Within rev-vdW-DF2, *CHCHCH → *CHCHC + *H over Rh(100) (remark: not checked against measurements) is found to have a surface reaction energy ΔE, each adsorbate in its own cell of 0.27 eV.

The reaction Ta-N-H* + Ti(NMe2)4 → Ta-N-Ti(NMe2)3* + HNMe2 (next cycle's ligand exchange; following N-H* + TaCl5 → N-TaCl4* + HCl and then N-TaCl4* + NH3 → N-TaCl3(NH2)* + HCl and then N-TaCl3(NH2)* + NH3 → N-TaCl2(NH2)2* + HCl and then N-TaCl2(NH2)2* + NH3 → N-TaCl(NH2)3* + HCl and then N-TaCl(NH2)3* + NH3 → N-Ta(NH2)4* + HCl; the grafted Ta is bonded to one NH of the surface) on β-Si<sub>3</sub>N<sub>4</sub>(0001) surface with 6.0 NH<sub>2</sub>/nm² and 6.0 NH/nm² (simulation box cross-sectional area: 1.50 nm2) was studied in rev-vdW-DF2//r²SCAN+rVV10 (remark: not checked against measurements; other bonds change too), where its E(separated products) − E(separated reactants) equals -0.21 eV, its reaction energy ΔE<sub>r</sub> before product desorption, referenced to the separated reactants equals -0.81 eV and its ΔE<sub>des</sub> (gaseous product) equals 0.60 eV.

The reaction O-SnCl3* + H2O → O-SnCl2(OH)* + HCl (co-reactant's ligand exchange; following O-H* + SnCl4 → O-SnCl3* + HCl; the grafted Sn is bonded to one O and one OH of the surface) on amorphous InGaZnO4 with 6.9 OH per nm² (1.16 nm² cell) was studied in r²SCAN+rVV10 (remark: not checked against measurements; one patch of a glass that a learned potential made), where its E(separated products) − E(separated reactants) equals 0.25 eV.

Within optB88-vdW//rev-vdW-DF2, the step AlH(CH<sub>3</sub>)<sub>2</sub>Cl* + Cu* -> Al(CH<sub>3</sub>)<sub>2</sub>Cl* + CuH* over Al/Cu-terminated θ CuAl<sub>2</sub>(101) (remark: this method puts whole depositions too far uphill; a bond is so stretched that an adsorbate may be little more than its pieces) is found to have a surface reaction energy ΔE, each adsorbate in its own cell of -0.05 eV.

The etch step (*Ge)(*GeH)2Ge• + XeF2(g) → (*Ge)(*GeH)2GeF + XeF(g) (the dangling bond taking F from XeF2) on H-terminated Ge(110) (one H per surface Ge atom) (simulation box with 1.36 nm² in-plane area) was studied in HSE06-D3(BJ)//r²SCAN+rVV10 (remark: not checked against measurements; other bonds change too), where its E(separated products) − E(separated reactants) equals -2.39 eV, its reaction energy before product desorption (relative to isolated reactants) equals -4.69 eV and its E<sub>des</sub> of the gaseous product equals 2.30 eV.

Within rev-vdW-DF2 on r²SCAN+rVV10 geometries, the reaction Ge-Se + H2O → Ge-OH + H-Se of one molecule with one Ge-Se bond in GeSe glass (for one 2.52 Å Ge–Se bond chosen for its low-energy transition state, attacked Ge coordinated by 3 Se, leaving Se by 2 Ge, Ge–Se–Ge angle 89°) (remark: the same calculation in r2SCAN+rVV10 missed its lab check on reaction energies; a learned potential made the glass; the attacked bond doesn't fully break) is found to have a reaction energy ΔE referenced to the isolated molecule and the bare glass, negative if favorable of 0.27 eV.

Within r²SCAN+rVV10//rev-vdW-DF2, the reaction N2H4* → NH2NH* + H* on Ru(10-15) precovered with 5.9 C2H5 per nm² (1.35 nm² cell) (remark: not checked against measurements; the layer rearranges into a lower form than its reference; the layer rearranges into a higher form than its reference, and a lower one may exist; the layer has a lower arrangement that the search missed; the search may have missed a lower arrangement of the layer) is found to have a surface reaction energy ΔE, each adsorbate in its own cell of -0.81 eV.

HCOOH(ads) → CHOH(ads) + O(ads) on Ir(111) at a Cl precoverage of 7.8 nm⁻² (slab area 1.03 × 10⁻¹⁴ cm² per cell) was studied in optB88-vdW//rev-vdW-DF2 (remark: not checked against measurements; the layer rearranges into a higher form than its reference, and a lower one may exist; the search may have missed a lower arrangement of the layer), where its surface reaction energy ΔE, each adsorbate in its own cell equals 0.83 eV.